Calculated properties

Compound, Space group, System, Functional, Result
Ba4AuI2Br, P2/m, -, r2SCAN+rVV10, per-atom electron population of the occupied Ba(5p) states 6.0; Ba 5p-band center vs. E_F (occupied states) -14.88 eV; per-atom electron population of the occupied Au(5d) states 9.8; Au 5d-band center vs. E_F (occupied states) -4.69 eV; per-atom electron population of the occupied I(5p) states 5.7; I 5p-band center vs. E_F (occupied states) -5.40 eV
Dy3CuSnSe7, "P63, no. 173", Sn-119 Moessbauer spectrometry, r2SCAN, chemical isomer shift of tin relative to SnO2 or CaSnO3 1.65 mm/s; tin quadrupole splitting Δ 0.17 mm/s; principal component of the electric field gradient at the tin site -2.06 ×10²¹ V/m²; asymmetry parameter of the electric field gradient at Sn 0.00
Cu3(PO4)2, "P-1, no. 2", -, r2SCAN, valence-band hole effective mass at an angle of 2° to a 1.3 m0; hole effective mass m_h* at 17° from the b* axis 4.8 m0
SrMg2InSn, "I4mm, no. 107", -, r2SCAN, principal component of the electric field gradient at the tin site 7.25 ×10²¹ V/m²; asymmetry parameter of the electric field gradient at Sn 0.00
SnTe3, "Cmcm, no. 63", -, r2SCAN+rVV10, orbital-resolved DOS at E_F for Sn 5s (eV⁻¹ per Sn atom) 0.20; orbital-resolved DOS at E_F for Sn 5p (eV⁻¹ per Sn atom) 0.16; orbital-resolved DOS at E_F for Te 5s (eV⁻¹ per Te atom) 0.030; orbital-resolved DOS at E_F for Te 5p (eV⁻¹ per Te atom) 0.62
CaPdSb, "Pnma, no. 62", -, r2SCAN, orbital-resolved DOS at E_F for Ca 3d (eV⁻¹ per Ca atom) 0.30; orbital-resolved DOS at E_F for Pd 4d (eV⁻¹ per Pd atom) 0.35; orbital-resolved DOS at E_F for Sb 5s (eV⁻¹ per Sb atom) 0.024; orbital-resolved DOS at E_F for Sb 5p (eV⁻¹ per Sb atom) 0.61
LaFeGa3, Pm-3m, -, r2SCAN, d_NN(Fe–Ga) 2.31 Å; d_NN(La–Ga) 3.26 Å
BaLaAgTe3, "P21/m, no. 11", -, r2SCAN+rVV10, principal component of the electric field gradient at the lanthanum site -2.06 ×10²¹ V/m²; asymmetry parameter of the electric field gradient at La 0.59; absolute value of eQV_zz/h at the lanthanum nucleus 10.3 MHz; highest NQR transition frequency for La 2.12 MHz
Mg3Ru2RhSn3, "P-62m, no. 189", -, r2SCAN, principal component of the electric field gradient at the magnesium site -1.29 ×10²¹ V/m²; asymmetry parameter of the electric field gradient at Mg 0.48; absolute value of eQV_zz/h at the magnesium nucleus 6.22 MHz; highest NQR transition frequency for Mg 1.79 MHz; principal component of the electric field gradient at the ruthenium site 5.29 ×10²¹ V/m²; asymmetry parameter of the electric field gradient at Ru 0.00
La3Co3Cu, "Cmcm, no. 63", -, r2SCAN, average volume per atom 20.9 Å3/atom
BaMg4In, Cmcm, -, r2SCAN, elastic constant C11 59.5 GPa; elastic constant C12 17.5 GPa; elastic constant C13 25.6 GPa; elastic constant C22 67.5 GPa; elastic constant C23 10.1 GPa; elastic constant C33 44.2 GPa
FeNiB, "Pnma, no. 62", -, r2SCAN, N(E_F) 0.38 per eV per atom
K4AtBr3, "Cmmm, no. 65", -, r2SCAN+rVV10, d_NN(K–Br) 3.25 Å; d_NN(K–At) 3.46 Å
Li3Ta7O19, "P63/m, no. 176", -, r2SCAN shifted to the HSE06 gap, optical absorption edge at 1 μm⁻¹ (direct transitions only) 4.80 eV; calculated optical absorption onset relative to E_g 0.37 eV; optical absorption edge at 10 μm⁻¹ (direct transitions only) 5.16 eV; α_dir(589 nm) 0.00 per μm; ideal solar conversion efficiency of a 0.5 micron thick PV cell without phonon-assisted absorption 0.0 %
SrMg8Ag4, "I4/mmm, no. 139", -, r2SCAN, orbital-resolved DOS at E_F for Sr 4d (eV⁻¹ per Sr atom) 1.34; orbital-resolved DOS at E_F for Ag 4d (eV⁻¹ per Ag atom) 0.041
La3Fe2Si2N3, "I4/mmm, no. 139", -, r2SCAN, net magnetization 0.39 μ_B/atom